formula & symmetry & case & theory & result \\
\hline
monoclinic CaGe$_{2}$O$_{5}$ & - & -2% uniaxial strain along [010] & PET-OMat-S (machine-learned potential) & strain energy 3.461 meV per atom; uniaxial stress (tension positive) -4.634 GPa \\
Pd$_{2}$Ga$_{3}$ & P$\bar{3}$m1, No. 164 & - & r²SCAN & density of states within about 0.2 eV of the Fermi energy 0.264 states/eV per atom \\
ZnNi2AuN & P4/mmm & - & GGA-PBEsol & resistivity ρ at 300 K 47.1 μΩ-cm \\
Pt$_{7}$Ni$_{2}$ & P$\bar{3}$1m, No. 162 & at 5 GPa & r²SCAN & relative volume change -1.923 % \\
Cd2SrWO6 & C2/m & - & GGA-PBEsol & formation energy per atom -1.92 eV atom⁻¹ \\
TlHfS$_{2}$Cl & P2$_{1}$/m, No. 11 & +1.5% uniaxial strain along [010] & r²SCAN & strain energy 1.556 meV per atom; uniaxial stress (tension positive) 1.238 GPa \\
Fe$_{3}$RuGa$_{12}$ & Amm2, No. 38 & - & HSE & formation energy per atom -0.09 eV atom⁻¹ \\
Nb$_{8}$Ni$_{3}$Ru & C2/m, No. 12 & -3% biaxial strain in the (001) plane, other dimensions held & GGA-PBEsol & calculated E$_{gap}$ 0.00 eV \\